Calculated properties

crystal  symmetry  method  rms displacement along one axis at 298 K (In) [Å]  rms displacement along one axis at 298 K (Al) [Å]  rms displacement along one axis at 298 K (Se) [Å]
InAlSe2  I4/mcm, tetragonal  r²SCAN+rVV10  0.138  0.105  0.104